Simulation summary

The reaction O-H* + Ru(EtCp)2 → O-Ru(EtCp)* + EtCpH (Ru(EtCp)2 = bis(ethylcyclopentadienyl)ruthenium) at a full inhibitor layer of (dimethylamino)trimethylsilane (bound by SiMe3(NMe2) + H* → SiC3H9* + C2H7N; 2.5 per nm²) on α-cristobalite SiO2(101) with 4.9 single silanols per nm² (1.63 nm² cell, gas at 10 Pa) was studied in transition-state theory on r²SCAN+rVV10 (remark: not checked against measurements; a higher saddle may lie on the way; with estimated vibrations), where its Arrhenius activation energy of the reaction from the adsorbed state (250 °C) equals 3.70 eV, its log10 of the prefactor of the reaction from the adsorbed state in s⁻¹ (250 °C) equals 11.1, its log10 of the rate constant of the reaction from the adsorbed state in s⁻¹ (250 °C) equals -24.6, its log10 of the reverse rate constant in s⁻¹ (250 °C) equals 6.3 and its log10 of the reaction probability per collision (250 °C) equals -37.8.
The reaction N-H* + Hf(OtBu)4 → N-Hf(OtBu)3* + tBuOH (Hf(OtBu)4 = tetrakis(tert-butoxo)hafnium) at a full inhibitor layer of acetic acid (bound by AcOH + NH2* → C2H3O2* + NH3; 4.3 per nm²), less one molecule per cell, on amorphous Si3N4, surface groups: 4.3 NH2/nm² + 4.3 NH/nm² (cell footprint 1.16 nm², gas pressure set to 10 Pa) was studied in transition-state theory on rev-vdW-DF2//r²SCAN+rVV10 (remark: not checked against measurements; crowded by its periodic images; its edge-sharing tetrahedra may be unusually reactive; one patch of a glass that a learned potential made; the slab has a lower form; with estimated vibrations), where its Arrhenius activation energy of the reaction from the adsorbed state (250 °C) equals 2.34 eV and its log10 of the rate constant of the reaction from the adsorbed state in s⁻¹ (250 °C) equals -9.4.
Within transition-state theory on optB88-vdW//r²SCAN+rVV10, the reaction Ru(PhEt)(Et-chd) → Ru(PhEt)* + Et-chd* (Ru(PhEt)(Et-chd) = (1-ethyl-1,4-cyclohexadiene)(ethylbenzene)ruthenium) at a full inhibitor layer of bis(dimethylamino)dimethylsilane (bound by SiMe2(NMe2)2 → SiC6H17N2* + ½ H2; 1.9 per nm²), less one molecule per cell, on bare Ru(0001) (1.57 nm² cell, gas at 10 Pa) (remark: not checked against measurements; with estimated vibrations) is found to have a Arrhenius activation energy of the reaction from the adsorbed state (250 °C) of 0.81 eV, a log10 of the rate constant of the reaction from the adsorbed state in s⁻¹ (250 °C) of 5.2 and a log10 of the forward rate per site in s⁻¹, ignoring the reverse reaction (250 °C) of 4.1.
The reaction O-H* + GaCl3 → O-GaCl2* + HCl at a full inhibitor layer of (dimethylamino)trimethylsilane (bound by SiMe3(NMe2) + H* → SiC3H9* + C2H7N; 2.7 per nm²), less one molecule per cell, on amorphous Al2O3 surface with an OH density of 7.2 nm⁻² (cell footprint 1.11 nm², gas pressure set to 10 Pa) was studied in transition-state theory on rev-vdW-DF2//r²SCAN+rVV10 (remark: not checked against measurements; from a constrained structure, not a true saddle; one patch of a glass that a learned potential made; the slab has a lower form; the true top may be higher; with estimated vibrations), where its Arrhenius activation energy of the reaction from the adsorbed state (250 °C) equals 1.23 eV, its log10 of the rate constant of the reaction from the adsorbed state in s⁻¹ (250 °C) equals 1.2 and its log10 of the reaction probability per collision (250 °C) equals -0.2.
The reaction O-H* + SiMe(NMe2)3 → O-SiMe(NMe2)2* + HNMe2 (SiMe(NMe2)3 = tris(dimethylamino)(methyl)silane) on amorphous HfO2 with 6.7 OH per nm² (1.19 nm² cell, gas at 10 Pa) was studied in transition-state theory on ωB97M-V//r²SCAN+rVV10 (remark: r2SCAN+rVV10 missed its lab check on sticking probabilities; one patch of a glass that a learned potential made), where its Arrhenius activation energy of the reaction from the adsorbed state (250 °C) equals 1.08 eV, its log10 of the rate constant of the reaction from the adsorbed state in s⁻¹ (250 °C) equals 1.1, its log10 of the reverse rate constant in s⁻¹ (250 °C) equals -3.9 and its log10 of the reaction probability per collision (250 °C) equals -7.8.